Computed values

Mo (110), bare, MoCl5 adsorbed on a full inhibitor layer of methanethiol (bound by MeSH → CH3S* + ½ H2; 7.8 per nm²), less one molecule per cell,, 1.54 nm² cell, gas at 10 Pa by transition-state theory on rev-vdW-DF2//r2SCAN+rVV10 (remark: not checked against measurements; each molecule is taken to wait as the bound ion; the adsorbed precursor is ionized, so this holds only at about one per cell; with estimated vibrations) → log10 of the equilibrium fractional coverage by the intact molecule, ignoring reactions (400 °C) 0.0
Ru (0001), bare, MoO2Cl2 adsorbed on a full inhibitor layer of pyridine (bound by pyridine → pyridine*; 2.5 per nm²), 1.57 nm² cell, gas at 10 Pa by transition-state theory on optB88-vdW//r2SCAN+rVV10 (remark: not checked against measurements; the inhibitors move aside, over an unknown barrier; with estimated vibrations) → log10 of the equilibrium fractional coverage by the intact molecule, ignoring reactions (400 °C) -0.2
a-SiO2 substrate with 4.1 Si-CH3 sites per square nanometre, RuO4 adsorbed, 1.45 nm² cell, gas at 10 Pa by transition-state theory on r2SCAN+rVV10 (remark: not checked against measurements; a lower, reacted state exists; one patch of a glass that a learned potential made; the slab may have a lower form) → log10 of the equilibrium fractional coverage by the intact molecule, ignoring reactions (250 °C) -6.8
a-HfO2 slab with 6.7 surface OH per nm², 1-hexene adsorbed, 1.19 nm² cell, gas at 10 Pa by transition-state theory on rev-vdW-DF2//r2SCAN+rVV10 (remark: not checked against measurements; one patch of a glass that a learned potential made) → log10 of the equilibrium fractional coverage by the intact molecule, ignoring reactions (250 °C) -6.6
Cu2O(100) with bridging OH at an areal density of 5.6/nm², standing in for copper's native oxide, HfCl4 adsorbed on a full inhibitor layer of butanethiol (bound by BuSH + OH* → C4H9S* + H2O; 5.6 per nm²), less one molecule per cell,, 1.43 nm² cell, gas at 10 Pa by transition-state theory on HSE06-D3(BJ)//r2SCAN+rVV10 (remark: not checked against measurements; with estimated vibrations) → log10 of the equilibrium fractional coverage by the intact molecule, ignoring reactions (250 °C) -8.8
amorphous WO3, OH coverage 4.1 nm⁻² (native WOx model), 3-hexyne adsorbed, 1.46 nm² cell, gas at 10 Pa by transition-state theory on r2SCAN+rVV10 (remark: not checked against measurements; one patch of a glass that a learned potential made) → log10 of the equilibrium fractional coverage by the intact molecule, ignoring reactions (250 °C) -4.9
amorphous TiO2 with 4.1 OH per nm², tetrakis(dimethylamido)hafnium adsorbed on a full inhibitor layer of acetic acid (bound by AcOH + OH* → C2H3O2* + H2O; 4.1 per nm²), 1.46 nm² cell, gas at 10 Pa by transition-state theory on HSE06-D3(BJ)//r2SCAN+rVV10 (remark: not checked against measurements; one patch of a glass that a learned potential made; with estimated vibrations) → log10 of the equilibrium fractional coverage by the intact molecule, ignoring reactions (250 °C) -9.2
non-crystalline Si3N4 with 4.3 surface NH2 and 4.3 surface NH per square nanometer, bis(ethylcyclopentadienyl)ruthenium adsorbed on a full inhibitor layer of acetic acid (bound by AcOH + NH2* → C2H3O2* + NH3; 4.3 per nm²), 1.16 nm² cell, gas at 10 Pa by transition-state theory on optB88-vdW//r2SCAN+rVV10 (remark: not checked against measurements; one patch of a glass that a learned potential made; the slab has a lower form; with estimated vibrations) → log10 of the equilibrium fractional coverage by the intact molecule, ignoring reactions (250 °C) -5.2